PBEsol predicts that ZrSnO$_{4}$ [I4$_{1}$md, tetragonal] has an electron band mass of 0.35 mₑ.

PBEsol gives Ba$_{2}$CaB$_{2}$Se$_{6}$ [C2/m, monoclinic] (remark: doubtful) an electron band mass of 0.84 mₑ.

r²SCAN+rVV10 predicts that CsTiSe$_{2}$ [C2/c, monoclinic] (remark: doubtful) has an electron band mass of 1.79 mₑ.

EV93 gives MgHg$_{2}$Se$_{3}$ [Imm2, orthorhombic] an electron band mass of 0.08 mₑ.

PBEsol+D3(BJ) gives a 2D sheet of MgI$_{2}$ (magnesium iodide) [P3m1, trigonal] (4L) an electron band mass of 0.63 mₑ.

LDA predicts that a 2D sheet of NbSe$_{2}$IBr [P$\bar{1}$, triclinic] (4L) (remark: doubtful: the result may have an error that comes from the set-up or the analysis) has an electron band mass of 0.84 mₑ.

PBEsol gives ZnAl4As4Se [R3m] an electron band mass of 0.34 mₑ.

PBEsol gives ordered K$_{0.5}$Na$_{0.5}$GeAs [P3m1, trigonal] an electron band mass of 0.25 mₑ.

optB88-vdW gives HgGaTeI [P3m1, trigonal] an electron band mass of 0.12 mₑ.

rVV10 predicts that TiSnPtS6 [R3] has an electron band mass of 1.19 mₑ.

HSE06+D3(BJ) predicts that AuN2Se [#2] (remark: doubtful) has an electron band mass of 0.81 mₑ.

r²SCAN+rVV10 predicts that Cu$_{2}$MoSe$_{4}$ [I$\bar{4}$2m, tetragonal] has an electron band mass of 1.21 mₑ.

PBEsol predicts that ordered CdS$_{0.6}$Se$_{0.2}$Te$_{0.2}$ [Imm2, orthorhombic] has an electron band mass of 0.07 mₑ.

TASK gives FrK$_{2}$NbO$_{4}$ [I$\bar{4}$2m, tetragonal] an electron band mass of 2.33 mₑ.

r²SCAN+D3(BJ) gives KCaAs [P4/nmm, tetragonal] an electron band mass of 0.26 mₑ.

PBEsol gives AuAlSeS [Cm, monoclinic] (remark: doubtful) an electron band mass of 0.30 mₑ.